Simulation summary

Ga_Si at the a-Ti0.62(Si,Ge)0.38/Si0.5Ge0.5 interface (sample 3, plane 3, site 1, coordinated by 4 Si); r2SCAN meta-GGA; V_doped − V_undoped: 0.823 Å^3; residual energy (dopant removed): 0.00035 eV; unrecovered volume change after removing the dopant (magnitude): 0.11 Å^3
Ru (10-12) GB co-doped with C (interstitial position 1) and S (large-volume substitutional position); r2SCAN meta-GGA; GB expansion e_GB: 1.42 Å; specific grain boundary resistance: 0.871 fΩ m²
O2 on Ru(1 ML)/Pd(111) with 1/2 ML O*; the mean of r2SCAN and BEEF-vdW; O2 dissociation activation energy E_a: 0.00 eV; reaction energy for dissociative O2 adsorption: -4.46 eV; work function of the surface without the incoming O2: 5.98 eV
B hopping along Si⁰-Si²⁺-O at a thick rough Si(001)/SiO2 interface, model C (entry 34: Si-Si 2.36 Å, Si-O-Si 138°); HSE06 (VASP, on a learned potential's structure, mesh: 2); reaction energy of the hop: -1.41 eV
O adsorbed on monolayer Ni on Pd(111) under -1.5% strain; BEEF-vdW (VASP); adsorption energy of oxygen at a coverage of 1/4 ML: -3.62 eV; ν_⊥(O) at 1/4 ML: 127 cm⁻¹
O on Cu(111) under -2% strain; BEEF-vdW (Quantum ESPRESSO, free layers: 2, k points: 12, layers: 4); adsorption energy of oxygen at a coverage of 1/4 ML: -1.31 eV; ΔΦ at 1/4 ML: 1.11 eV
Si(111)/SiO2 interfacial S jump (path Si⁰-Si³⁺-O, model E, entry no. 33, r(Si-Si) = 2.43 Å, θ(Si-O-Si) = 131°); r2SCAN (CP2K, relaxed, arrangements: 3); reaction energy of the hop: 3.90 eV
O adsorbed on monolayer Ag on Au(111) under +2% strain; r2SCAN (our DFT code, four layers); adsorption energy of oxygen at a coverage of 1/4 ML: -0.67 eV
the insertion of SiF(OH) into H3Si-GeH3; CCSD(T) at the basis limit; insertion barrier height: 113.58 kJ mol⁻¹; energy change of the reaction: -111.60 kJ mol⁻¹; S–T splitting of the inserting fragment: 298.30 kJ mol⁻¹
a Σ3(111) grain boundary in Mo; HSE06 (our DFT code, on a learned potential's structure, mesh ang: 24); grain boundary energy per unit area: 2.375 J/m2
carbon replacing silicon at site 4 (surrounded by 3 Ti and 3 Si) in atomic plane 2 of sample 14 of an amorphous Ti0.50Si0.50 contact on silicon; HSE06 + spin-orbit coupling; energy of segregation from the bulk: 0.11 eV; ΔΦ_Bn: 0.219 eV
O-segregated Σ13(134) copper grain boundary (interstitial position 1); r2SCAN (our DFT code, on a learned potential's structure); specific grain boundary resistance: 0.55 fΩ m²
B for Si in plane 5 (site 1, with 4 Si as neighbours) at a contact of amorphous Ti0.50Si0.50 on Si, sample 26; r2SCAN (VASP, relaxed); energy of segregation from the bulk: -0.63 eV; ΔΦ_Bn: 0.825 eV; V_doped − V_undoped: -12.1 Å^3
O adsorbed on monolayer Re on W(110) under -3% strain; HSE06 (VASP, free layers: 2, layers: 4); adsorption energy of oxygen at a coverage of 1/4 ML: -3.27 eV; ΔE_ads(O, 1/4 → 1/2 ML): -3.06 eV; ΔΦ at 1/4 ML: 0.23 eV
a Σ9(221) grain boundary in Ir with Cl for its tight atom; r2SCAN (our DFT code, on a learned potential's structure, mesh ang: 32); E_seg per defect: -1.93 eV; grain boundary energy per unit area: -0.0900 J/m2
a Σ3(111) grain boundary in W with C in hole 1; r2SCAN meta-GGA; E_seg per defect: -2.68 eV; grain boundary energy per unit area: 0.15 J/m2; GB expansion e_GB: 0.428 Å
a Σ5 twist (100) grain boundary in W with N in hole 2; r2SCAN (our DFT code, on a learned potential's structure, coarse mesh, spin orbit: True); E_seg per defect: -3.35 eV; grain boundary energy per unit area: 1.96 J/m2
O_ads on Ru(0001) covered with one monolayer of Rh and then dosed with 100 L of O2 at 600 K; kinetic Monte Carlo on r2SCAN (VASP); O coverage: 0.45 ML
O/Ni(1 ML)/Cu(111); the mean of r2SCAN and BEEF-vdW; adsorption energy of oxygen at a coverage of 1/4 ML: -2.63 eV; ΔE_ads(O, 1/4 → 1/2 ML): -1.73 eV; differential E_ad of O (θ from 1/2 to 1 ML): -0.22 eV; ΔΦ at 1/4 ML: 0.75 eV; ν_⊥(O) at 1/4 ML: 473 cm⁻¹; energy change on swapping the surface and subsurface layers under oxygen: 0.34 eV/atom
Σ5(310) grain boundary in Mo with O at interstitial site 3, substitutional C at the loose site and substitutional O at the tight site; r2SCAN meta-GGA; E_seg per defect: -2.11 eV; grain boundary energy per unit area: -4.60 J/m2; GB expansion e_GB: 1.68 Å; specific grain boundary resistance: 2.278 fΩ m²
S-doped Ir Σ5(210) grain boundary (substitution at the loose site); r2SCAN (VASP, on a learned potential's structure, coarse mesh); E_seg per defect: -2.33 eV
O_ads on Ir(111) covered with one monolayer of Pt and then dosed with 1000 L of O2 at 250 K; the mean of r2SCAN and BEEF-vdW; adsorption energy of the last O atoms added: -0.64 eV; average adsorption energy per O atom: -0.57 eV
a (10-15) grain boundary in Ru with S in hole 1; PET-MAD (a learned potential, grain ang: 18, relaxed ang: 13); E_seg per defect: -1.29 eV; grain boundary energy per unit area: 1.03 J/m2; GB expansion e_GB: 0.462 Å
substitutional S on Ge site 2 (2 Ni and 3 Ge neighbors) in the film of the amorphous Ni0.50Ge0.50/Ge contact (sample 3); r2SCAN (VASP, relaxed, k points: 4); energy of segregation from the bulk: -1.89 eV; ΔΦ_Bn: -0.101 eV; V_doped − V_undoped: -6.34 Å^3